Formula, System, Method, Remark, Result
bare Si₀.₅Ge₀.₅(100) in the p(2×2) buckled-dimer reconstruction, "etch step ClF3(g) → ClF (near the surface, with no covalent bond to it) + F (on 1 Ge) + F (on 1 Si) (ClF3 breaking its Cl-F bond), 1.22 nm² surface cell", HSE06-D3(BJ)//r2SCAN+rVV10, not checked against measurements; a lower product lies off this path; one random arrangement of the alloy, ΔE (separated reactants → product) -6.78 eV
OH-terminated amorphous InGaZnO₄ (6.9 OH nm⁻²), "gain peak (mostly the O-H stretch of hydrogen-bonded OH bonded to Ga and In) in the infrared difference spectrum (after less before, reacting groups only, field normal to the surface, 20 cm-1 line width) of the step O-H* + HfCl4 → O-HfCl3* + HCl, cell area 1.2 nm²", r2SCAN+rVV10, "not checked against measurements; one small patch, and a learned potential made the glass; the product may have lower forms", ΔI_IR gained per cell (equal-height single line) 16 km/mol